Simulation summary

Ag1 Au4 Sn1 [C2/m, No. 12] | r2SCAN | shortest interatomic distance d_min: 2.928 Å